Simulation summary

Calculations on an O atom (bonded to 3 In and 1 Zn; 2.93 Å from the defect) at interstitial H (charge -1; as a hydroxyl; nearest metals Zn at 2.6 Å, Ga at 2.7 Å, In at 2.7 Å, Zn at 2.8 Å and Ga at 2.8 Å) in amorphous form of InGaZnO₄ with LAK on r2SCAN geometries (remark: such values missed their lab check; a learned potential made the glass; metals trap two of the electrons, and in HSE06 such forms are almost never as stable as charge +1) yield a quadrupole coupling C_Q of ¹⁷O of 1.53 MHz.